DFT results

triclinic C15H5NO9Ru3S (space group P-1, #2); r²SCAN+rVV10; per-atom electron population of the occupied C(2p) states 2.4; band center ε_2p − E_VBM of occupied C states -5.45 eV; per-atom electron population of the occupied O(2p) states 4.4; band center ε_2p − E_VBM of occupied O states -6.57 eV; per-atom electron population of the occupied S(3p) states 4.5; band center ε_3p − E_VBM of occupied S states -2.33 eV
monoclinic Tl2Cr2US6 (space group C2/m, #12); DFT (r2SCAN); per-atom electron population of the occupied Tl(6s) states 1.8; band center ε_6s − E_VBM of occupied Tl states -5.35 eV; per-atom electron population of the occupied Tl(6p) states 0.9; per-atom electron population of the occupied Cr(3d) states 4.7; band center ε_3d − E_VBM of occupied Cr states -2.79 eV; per-atom electron population of the occupied U(6d) states 2.4
triclinic Ca(AsF6)F (space group P-1, #2); r²SCAN shifted to the HSE06 gap; direct absorption edge (α = 1 μm⁻¹) 7.64 eV; calculated onset–gap separation (E_onset − E_gap) 0.25 eV; direct absorption edge (α = 10 μm⁻¹) 8.85 eV; linear absorption coefficient (direct transitions, 589 nm) 0.00 per μm; theoretical maximum power conversion efficiency of a 0.5 μm thick solar cell from direct absorption 0.0 %
monoclinic MgIrGa2 (space group P21/c, #14); DFT (r2SCAN); average partial charge on magnesium by Bader partitioning 1.60 e; average partial charge on iridium by Bader partitioning -2.04 e; average partial charge on gallium by Bader partitioning 0.22 e
KGaH2 (space group Pnma); DFT (r2SCAN); average electron effective mass 0.27 mₑ
tetragonal Rh2HfSn (space group I4/mmm, #139); DFT (r2SCAN); E_f -0.8 eV per atom
monoclinic Ge2VO6 (space group C2/c, #15); r²SCAN+U; Ge-site Vzz 3.41 ×10²¹ V/m²; Ge-site field-gradient asymmetry parameter 0.51; magnitude of the Ge quadrupole coupling constant 16.1 MHz; highest ν_NQR(Ge) 2.63 MHz; V-site Vzz 7.84 ×10²¹ V/m²; V-site field-gradient asymmetry parameter 0.49
BiCuOS (space group P4/nmm); DFT (r2SCAN); density-of-states mass of conduction electrons 0.42 mₑ; effective density of states in the conduction band at 300 K 6.9e+18 cm^-3; gap to the next-higher conduction band 0.12 eV; mh 1.1 mₑ; mdh* 3.7 mₑ; Nv at 300 K 1.8e+20 cm^-3
tetragonal Ti4CoCu (space group P4/mmm, #123); DFT (r2SCAN); L* value 82; CIE 1976 a* coordinate -3; b* coordinate in CIELAB colour space 6; C* value in CIELAB color space 7
tetragonal SrLa2GeN (space group P4/mmm, #123); r²SCAN+rVV10; mean ε2 over 800–2500 nm (interband only, no Drude term) 11
C12H8Cl2FeO4S8 (space group P-1); r²SCAN+rVV10; mean Bader atomic volume of iron 8.5 Å³; mean Bader atomic volume of hydrogen 5.9 Å³; mean Bader atomic volume of carbon 8.7 Å³; mean Bader atomic volume of oxygen 16.4 Å³; mean Bader atomic volume of sulfur 24.0 Å³; mean Bader atomic volume of chlorine 32.0 Å³
C40H16Br2N8O2 (space group C2); r²SCAN+SOC; magnitude of the valence-band spin splitting 0.00 meV; conduction-band spin splitting 0.00 meV
orthorhombic ScHf2CuAu2Zn3 (space group Amm2, #38); DFT (r2SCAN); Re εr at 633 nm wavelength -2.5; imaginary permittivity ε″ at 633 nm 25
tetragonal SrEuSi2N4 (space group I-4, #82); hybrid DFT (HSE06); calculated band gap 3.1 eV
tetragonal Mo2Ru5AlB2 (space group P4/mbm, #127); DFT (r2SCAN); per-atom electron population of the occupied B(2p) states 2.4; DOS-weighted average of E − EF over occupied B 2p states -4.82 eV
monoclinic Hf2ZrNi2Rh2As4 (space group Pm, #6); DFT (r2SCAN); Zr-site Vzz -1.55 ×10²¹ V/m²; Zr-site field-gradient asymmetry parameter 0.23; magnitude of the Zr quadrupole coupling constant 6.58 MHz; highest ν_NQR(Zr) 1.96 MHz